vdW-DF run on Na6CdCl8 in Fm-3m, neutral Cd-on-Na antisite defect, 30-atom cell (remark: doubtful: a missing or small moment may come from starting with too little spin, or none) finished: calculated largest E_g near the Fermi energy = 3.272 eV, calculated E_LUMO − E_HOMO = 0.000 eV
PBE0 run on Hf2ZrTiO8 in I-42m finished: calculated largest E_g near the Fermi energy = 5.770 eV, calculated E_LUMO − E_HOMO = 5.770 eV
PBE0@PBE run on cinnabar (mercury sulfide) finished: calculated largest E_g near the Fermi energy = 2.641 eV, calculated E_LUMO − E_HOMO = 2.641 eV; vs expt.: band gap 2.0 eV (α (cinnabar, hexagonal))
HSE06@PBE run on GeSi2N4 in Cc, neutral Si-on-Ge antisite, 28-atom cell finished: calculated largest E_g near the Fermi energy = 4.745 eV, calculated E_LUMO − E_HOMO = 4.745 eV
BLYP run on AgBiPCl, S-for-P substitution in a sheet, under +1% of biaxial strain in its plane, 25% S (remark: doubtful: the moment doesn't fit the electron count, so bands are partly filled on this k-mesh) finished: calculated largest E_g near the Fermi energy = 0.271 eV, calculated E_LUMO − E_HOMO = 0.000 eV
HSE06@PBE run on Mg3ZnO4 in Pm, neutral O vacancy (site 2 of 4), 32-atom cell finished: calculated largest E_g near the Fermi energy = 3.149 eV, calculated E_LUMO − E_HOMO = 3.149 eV
PBEsol run on CdZn3S3Se in Cm, neutral S self-interstitial, 32-atom cell finished: calculated largest E_g near the Fermi energy = 1.125 eV, calculated E_LUMO − E_HOMO = 1.125 eV
PBE+D4 run on Ga3AlAs4 in P1 finished: calculated largest E_g near the Fermi energy = 0.422 eV, calculated E_LUMO − E_HOMO = 0.422 eV; vs expt.: Ga0.75Al0.25As (alloy, F-43m): band gap 1.81 eV (film, 300 K, direct, reflectivity)
PBE0 run on wurtzite cadmium sulphide, Au-for-Cd substitution, under -0.8% of biaxial strain in the (0001) plane, 1 in 18 (remark: doubtful) finished: calculated largest E_g near the Fermi energy = 1.262 eV; vs expt.: undoped CdS (wurtzite, P63mc): band gap 2.42 eV (at Γ)
HSE06 run on LaLuSi2O7 in C2 finished: calculated largest E_g near the Fermi energy = 6.505 eV, calculated E_LUMO − E_HOMO = 6.505 eV
r²SCAN run on GaAl2As3 in P3m1, neutral As vacancy defect (next to 3 Al and 1 Ga), 24-atom cell (remark: doubtful: the moment doesn't fit the electron count, so bands are partly filled on this k-mesh) finished: calculated largest E_g near the Fermi energy = 0.307 eV, calculated E_LUMO − E_HOMO = 0.000 eV
HSE06 run on GaSc2N3 in P3m1, neutral Sc vacancy defect (site 3 of 4), 36-atom cell finished: calculated largest E_g near the Fermi energy = 0.557 eV, calculated E_LUMO − E_HOMO = 0.000 eV, net spin magnetization integrated over the cell = 3 Bohr magnetons, highest spin moment of any atom = 0.648 Bohr magnetons
PBE+D3(BJ) run on CdZn3S2Se2 in P3m1, neutral Cd vacancy defect, 32-atom cell finished: calculated largest E_g near the Fermi energy = 1.256 eV, calculated E_LUMO − E_HOMO = 0.000 eV
HSE06@PBE run on MgCd2ZnO4 in P3m1 finished: calculated largest E_g near the Fermi energy = 1.547 eV, calculated E_LUMO − E_HOMO = 1.547 eV
LDA run on Na3AgO2 in Ibam, Ca substituting for Na (site 2 of 2), 1 in 12 finished: calculated largest E_g near the Fermi energy = 1.018 eV, calculated E_LUMO − E_HOMO = 0.000 eV
PBE0 run on Al5P2As3 in Imm2 finished: calculated largest E_g near the Fermi energy = 2.806 eV, calculated E_LUMO − E_HOMO = 2.806 eV